cubic gallium phosphide, As_i / HSE06 (remark: the guest may have taken a host atom's site) / nearest-neighbour distance d_NN of As (neighbour: P), charge +3: 2.40 Å / nearest-neighbour distance d_NN of As (neighbour: P), charge +1: 2.41 Å